Simulation summary

When Pt5Ge in P-1 is calculated with r2SCAN, the density of states at the Fermi level is 0.78 per eV per atom.
When Cu<sub>3</sub>BiSr<sub>2</sub>O<sub>6</sub> in P4/mmm is calculated with r2SCAN, the E<sub>f</sub> is -1.56 eV atom⁻¹.
We ran r2SCAN on LiTaIr2 in Fm-3m and found that its reflectance trough wavelength is 480 nm and its reflectance at the dip is 35 %.
We ran r2SCAN on GdCa<sub>2</sub>O<sub>3</sub> in P-3m1 and found that its gadolinium 5d occupation number per atom is 1.7, its mean energy of the filled gadolinium 5d states measured from the Fermi level is -3.89 eV, its gadolinium 4f occupation number per atom is 7.1, its mean energy of the filled gadolinium 4f states measured from the Fermi level is -5.77 eV, its oxygen 2p occupation number per atom is 5.2 and its mean energy of the filled oxygen 2p states measured from the Fermi level is -5.53 eV.
We ran r2SCAN shifted to the HSE06 gap on YScB<sub>2</sub>O<sub>6</sub> in R-3 and found that its ordinary refractive index at 589 nm is 1.81 and its n (E ∥ c, λ = 589 nm) is 1.75.
When triclinic ZnB12H12 in P-1, No. 2 is calculated with r2SCAN+rVV10, the hole eff. mass (16° from [1−1−1]) is 3.6 m0, the hole effective mass at 15° from the normal to the ac plane is 7.1 m0 and the m* of holes at 15° from the a-axis is 12 m0.
When Ga<sub>5</sub>InZn in P4/mmm is calculated with r2SCAN, the bulk resistivity times mean free path along the axis where the product is largest is 9.08 ×10⁻¹⁶ Ω m².
When AgBiSnSe4 in Imma is calculated with r2SCAN+rVV10, the silver 4d occupation number per atom is 9.8, the mean energy of the filled silver 4d states measured from the Fermi level is -3.49 eV, the bismuth 6s occupation number per atom is 2.0, the mean energy of the filled bismuth 6s states measured from the Fermi level is -9.98 eV, the bismuth 6p occupation number per atom is 2.3 and the tin 5s occupation number per atom is 1.3.